First-principles data

r2SCAN+rVV10 gives the reaction Si-O + HCl → Si-Cl + H-O of one molecule with one Si-O bond in amorphous Zn2SiO4 (at one 1.66 Å bond picked for a low transition state and for a low product, with the attacked Si bonded to 4 O, and the leaving O to 1 Si and 2 Zn at angles of 125° and 130° to the bond) (remark: this method missed its lab check on reaction energies; a learned potential made the glass; other bonds change too; the search is unsure in glasses with a metal; the molecule splits at another bond first) an energy change on reaction, starting from the free gas and the gas-free glass (negative when favoured) of -0.48 eV. HSE predicts that a defect pair of Ca substituting for Al and C substituting for N (CaAl–CN) in AlN (aluminum nitride) (charge -1, spin 1/2, about C3v symmetry, nucleus: Ca with 3 N at 2.19 to 2.20 Å and 1 C at 2.25 Å, part of the defect, 2.25 Å from the atom with the most spin) (remark: the isotropic part lacks core polarization) has a ⁴³Ca hyperfine tensor eigenvalue of smallest absolute value of -53.8 MHz, a principal ⁴³Ca hyperfine coupling of middle magnitude of -53.8 MHz and a ⁴³Ca principal hyperfine constant A_3 (largest in magnitude) of -78.3 MHz.